## Zn₂Mg₃O₄ (R3̄m, no. 166), non-spin-polarized
r²SCAN results
density ρ: 4.50 g/cm3
cohesion energy: 4.33 eV/atom
DOS at E_F: 0.129 per eV per atom

## rock-salt BaO (Fm3̄m, no. 225)
r²SCAN results
density ρ: 5.98 g/cm3
decomposition energy (negative if stable): -511 meV atom⁻¹
cohesion energy: 5.20 eV/atom
lab value: density 5.992 g/cm³ (rock salt, 298 K, X-ray density), cohesive energy 235 kcal/mol, or 5.095 eV per atom (atomization energy per formula unit)

## ZnGe2P2 (F222)
r²SCAN+rVV10 results
average volume per atom: 20.3 Å^3/atom

## Ca₅GeP₂ (P2₁2₁2₁, no. 19)
r²SCAN results
average volume per atom: 26.2 Å^3/atom